Computed values

formula	symmetry	theory	result
Ba2Ni(PO4)2	P21/c	r²SCAN+U	conduction-band density-of-states effective mass 30 m₀; effective density of states in the conduction band at 300 K 4.1e+21 cm^-3; ΔE to next CB (same spin) 0.00 eV; effective hole mass 35 m₀; effective hole mass for density of states calculations 16 m₀; 300 K effective density of valence-band states N<sub>V</sub> 1.5e+21 cm^-3
Ba<sub>3</sub>In<sub>2</sub>O<sub>5</sub>Se	No. 123	r²SCAN	conduction-band density-of-states effective mass 0.23 m₀; effective density of states in the conduction band at 300 K 2.7e+18 cm^-3; energy difference between the first and second conduction bands 1.64 eV; effective hole mass 1.2 m₀; effective hole mass for density of states calculations 4.3 m₀; 300 K effective density of valence-band states N<sub>V</sub> 2.2e+20 cm^-3
C<sub>8</sub>H<sub>7</sub>Cl<sub>2</sub>N<sub>3</sub>S	No. 2	r²SCAN+rVV10	conduction-band density-of-states effective mass 3.1 m₀; effective density of states in the conduction band at 300 K 1.4e+20 cm^-3; energy difference between the first and second conduction bands 0.27 eV; effective hole mass 5.1 m₀; effective hole mass for density of states calculations 6.0 m₀; 300 K effective density of valence-band states N<sub>V</sub> 3.6e+20 cm^-3
Mg14NiMnO16	P4/mmm	r²SCAN+U	conduction-band density-of-states effective mass 14 m₀; effective density of states in the conduction band at 300 K 1.3e+21 cm^-3; ΔE to next CB (same spin) 0.05 eV; effective hole mass 3.0 m₀; effective hole mass for density of states calculations 5.3 m₀; 300 K effective density of valence-band states N<sub>V</sub> 3e+20 cm^-3
BaAg2SiSe4	I222	r²SCAN+rVV10	conduction-band density-of-states effective mass 0.24 m₀; effective density of states in the conduction band at 300 K 2.9e+18 cm^-3; energy difference between the first and second conduction bands 1.47 eV; effective hole mass 0.38 m₀; effective hole mass for density of states calculations 0.38 m₀; 300 K effective density of valence-band states N<sub>V</sub> 5.8e+18 cm^-3
C<sub>15</sub>H<sub>13</sub>Cl<sub>2</sub>NOS	No. 2	r²SCAN+rVV10	conduction-band density-of-states effective mass 3.5 m₀; effective density of states in the conduction band at 300 K 1.6e+20 cm^-3; energy difference between the first and second conduction bands 0.10 eV; effective hole mass 12 m₀; effective hole mass for density of states calculations 12 m₀; 300 K effective density of valence-band states N<sub>V</sub> 1.1e+21 cm^-3
Ba<sub>2</sub>InMoO<sub>6</sub>	No. 139	r²SCAN+U	conduction-band density-of-states effective mass 3.6 m₀; effective density of states in the conduction band at 300 K 1.7e+20 cm^-3; ΔE to next CB (same spin) 0.18 eV; effective hole mass 5.3 m₀; effective hole mass for density of states calculations 5.6 m₀; 300 K effective density of valence-band states N<sub>V</sub> 3.4e+20 cm^-3
KNa2P3O9	P-1	r²SCAN	conduction-band density-of-states effective mass 0.52 m₀; effective density of states in the conduction band at 300 K 9.4e+18 cm^-3; energy difference between the first and second conduction bands 1.88 eV; effective hole mass 4.8 m₀; effective hole mass for density of states calculations 12 m₀; 300 K effective density of valence-band states N<sub>V</sub> 1e+21 cm^-3